Formula & Symmetry & System & Theory & Remark & Result \\
\hline
RuO$_4$ & C2/c & +2% biaxial strain in the (001) plane & PET-OMAD-S+D3(BJ) (machine-learned potential) & - & cell volume per atom 15.2 Å³ per atom \\
TiS$_3$ & P2$_1$/m & - & rev-vdW-DF2 & doubtful: the gap is so narrow that the bands may be inverted & average electron effective mass 0.84 mₑ \\
Mn$_6$Ga$_2$Al & C2/m & - & MACE-MPA-0 (machine-learned potential) & - & lowest zone-center optical phonon frequency (negative if imaginary) 45.66 cm^-1 \\
PbTiAs$_2$O$_8$ & C2/m & +4.5% biaxial strain in the (010) plane, other dimensions held & LC-ωPBE & - & calculated direct band gap 9.824 eV \\
Mn3Co4 & I4/mmm & - & r2SCAN meta-GGA & - & net spin moment 2.13 μB/atom \\
NiWAs$_2$ & P6$_3$/mmc & - & mBEEF & - & cell volume per atom 14.7 Å³ per atom \\
AgH$_2$OCl & Pmma & - & DFT-LDA & - & E$_f$ -0.97 eV/atom \\
Cs₂CeI₆ & #164 & - & PBEsol+D3(BJ) & - & calculated direct band gap 0.764 eV \\